formula & symmetry & functional & remark & result & measured \\
\hline
EuZn2Ge2 & P4/nmm & r²SCAN & - & wavenumber shift per unit pressure of the highest-lying mode 6.0 cm-1/GPa; Grüneisen parameter of the highest-frequency mode 1.74; minimum Grüneisen coefficient of vibrational modes with wavenumbers of at least 50 cm-1 1.3; B 70 GPa & - \\
ZnMoTeO$_{6}$ & P2$_{1}$2$_{1}$2, orthorhombic & r2SCAN+rVV10 & - & wavenumber shift per unit pressure of the highest-lying mode -1.7 cm-1/GPa; Grüneisen parameter of the highest-frequency mode -0.11; minimum Grüneisen coefficient of vibrational modes with wavenumbers of at least 50 cm-1 -0.3; B 64 GPa & - \\
monocalcium aluminate-II & - & r²SCAN & - & wavenumber shift per unit pressure of the highest-lying mode 3.8 cm-1/GPa; Grüneisen parameter of the highest-frequency mode 0.36; B 86 GPa & - \\
MgTi$_{2}$O$_{5}$ (magnesium dititanate) & Cmc2$_{1}$, orthorhombic & r²SCAN & - & wavenumber shift per unit pressure of the highest-lying mode 4.7 cm-1/GPa; Grüneisen parameter of the highest-frequency mode 1.02; minimum Grüneisen coefficient of vibrational modes with wavenumbers of at least 50 cm-1 -3.9; B 174 GPa & MgTi2O5 (karrooite (pseudobrookite type), Cmcm): bulk modulus = 158 GPa (disordered cations, K' fixed at 4, high-pressure X-ray diffraction) \\
orthorhombic perovskite NdRhO$_{3}$ & - & r²SCAN & - & wavenumber shift per unit pressure of the highest-lying mode 6.4 cm-1/GPa; Grüneisen parameter of the highest-frequency mode 2.08; minimum Grüneisen coefficient of vibrational modes with wavenumbers of at least 50 cm-1 0.26; B 199 GPa & - \\
BaPdS2 & Cmcm & r2SCAN+rVV10 & - & wavenumber shift per unit pressure of the highest-lying mode 4.7 cm-1/GPa; Grüneisen parameter of the highest-frequency mode 0.67; minimum Grüneisen coefficient of vibrational modes with wavenumbers of at least 50 cm-1 -0.1; B 49 GPa & - \\
K3B6O10Br & R3m & r²SCAN & - & wavenumber shift per unit pressure of the highest-lying mode 5.4 cm-1/GPa; Grüneisen parameter of the highest-frequency mode 0.21; minimum Grüneisen coefficient of vibrational modes with wavenumbers of at least 50 cm-1 0.0; B 55 GPa & - \\
Zr$_{2}$Cd & I4/mmm, tetragonal & r²SCAN & - & wavenumber shift per unit pressure of the highest-lying mode 2.6 cm-1/GPa; Grüneisen parameter of the highest-frequency mode 1.30; minimum Grüneisen coefficient of vibrational modes with wavenumbers of at least 50 cm-1 0.3; B 85 GPa & - \\
HoAsS & Pnma, orthorhombic & r²SCAN & In frozen waves, with the same functional and other k-points, the mode nearest to the one at 109 cm⁻¹ lies at 97, so that frequency is doubtful; In frozen waves, with the same functional and other k-points, the mode nearest to the one at 113 cm⁻¹ lies at 97, so that frequency is doubtful & wavenumber shift per unit pressure of the highest-lying mode 2.0 cm-1/GPa; Grüneisen parameter of the highest-frequency mode 0.68; B 93 GPa & - \\
Mg2TeS & I-42d & r2SCAN+rVV10 & - & wavenumber shift per unit pressure of the highest-lying mode 13.7 cm-1/GPa; Grüneisen parameter of the highest-frequency mode 1.99; minimum Grüneisen coefficient of vibrational modes with wavenumbers of at least 50 cm-1 -1.5; B 49 GPa & - \\
Ti$_{2}$Sn & P6$_{3}$/mmc, hexagonal & r²SCAN & - & wavenumber shift per unit pressure of the highest-lying mode 3.8 cm-1/GPa; Grüneisen parameter of the highest-frequency mode 1.62; minimum Grüneisen coefficient of vibrational modes with wavenumbers of at least 50 cm-1 0.1; B 121 GPa & - \\
BaCO$_{3}$ (barium carbonate) & R3m, rhombohedral & r²SCAN & - & wavenumber shift per unit pressure of the highest-lying mode 2.8 cm-1/GPa; Grüneisen parameter of the highest-frequency mode 0.07; minimum Grüneisen coefficient of vibrational modes with wavenumbers of at least 50 cm-1 -0.06; B 36 GPa & BaCO3 (witherite, Pnma): bulk modulus = 50 GPa (isothermal, pressure derivative assumed 4, DAC compression) \\
monoclinic yttrium oxytungstate & - & r²SCAN & - & wavenumber shift per unit pressure of the highest-lying mode 3.4 cm-1/GPa; Grüneisen parameter of the highest-frequency mode 0.67; minimum Grüneisen coefficient of vibrational modes with wavenumbers of at least 50 cm-1 -0.7; B 163 GPa & - \\
MgCd$_{4}$S$_{5}$ & R3m, rhombohedral & r2SCAN+rVV10 & - & wavenumber shift per unit pressure of the highest-lying mode 7.7 cm-1/GPa; Grüneisen parameter of the highest-frequency mode 1.27; minimum Grüneisen coefficient of vibrational modes with wavenumbers of at least 50 cm-1 -2.0; B 62 GPa & - \\
TaRu$_{3}$ & I4/mmm, tetragonal & r²SCAN & - & wavenumber shift per unit pressure of the highest-lying mode 1.8 cm-1/GPa; Grüneisen parameter of the highest-frequency mode 2.44; minimum Grüneisen coefficient of vibrational modes with wavenumbers of at least 50 cm-1 2.01; B 294 GPa & - \\
AgCuIn$_{2}$Se$_{4}$ & I$\bar{4}$, tetragonal & r2SCAN+rVV10 & - & wavenumber shift per unit pressure of the highest-lying mode 5.6 cm-1/GPa; Grüneisen parameter of the highest-frequency mode 1.55; minimum Grüneisen coefficient of vibrational modes with wavenumbers of at least 50 cm-1 -1.1; B 60 GPa & - \\